First-principles data

At the r2SCAN molecular dynamics level, the Si PKA in hexagonal SiC (P63mc) (4H polytype, on one of the polytype's inequivalent sites, bonded to 4 C, 192-atom cell at 0 K, kicked along [0.83 -1 0.17 -0.06], 51° from pointing at a bonded neighbour, on a line that passes 0.6 Å from the C atom 3.6 Å ahead, one trajectory after a recoil of 51.4 eV) shows a final N_vac(C) of 1, a final N_vac(Si) of 0.00, a number of surviving interstitials, off-site atoms and antisites of 2, a number of atoms relocated to another lattice site of their own species of 2 and a final PKA displacement of 3.2 Å.